Within mBJ, ordered Hg₀.₂₅Zn₀.₇₅S (P3m1) (ε_biax = +1.5% in the (0001) plane, all other strains zero) is found to have a calculated minimum direct band gap of 1.986 eV.
Within HSE, 4H-silicon carbide (+1.6% (112̄0) biaxial strain) is found to have a calculated minimum direct band gap of 4.254 eV. Experiment gives unstrained SiC (3C, F-43m) a smallest direct gap of 6.0 eV (298 K).
A sheet of SnPtTe4 was studied in HSEsol (remark: doubtful: the gap is so narrow that the bands may be crossed or inverted), where its calculated minimum direct band gap equals 0.802 eV.
digallium triselenide (P6₁) (in the unit cell of In₂Se₃) was studied in vdW-DF-cx, where its calculated minimum direct band gap equals 1.026 eV. In the lab, unstrained Ga2Se3 (α, sphalerite, F-43m) shows a smallest direct gap of 2.1 eV.
Within GGA-PBEsol, Mg2SiO4 (I4/mmm) is found to have a calculated minimum direct band gap of 4.120 eV. In experiments on Mg2SiO4 (forsterite, Pnma), the band gap is 7.8 eV.
Within HSEsol, SnNa₂Br₃I₃ (Fmm2) is found to have a calculated minimum direct band gap of 1.355 eV.
TaNbV2O10 (Pm) (+2% uniaxial strain along [010]) was studied in HSE03, where its calculated minimum direct band gap equals 2.876 eV.
SnHfO₄ (P4̄m2) was studied in HSE, where its calculated minimum direct band gap equals 3.657 eV.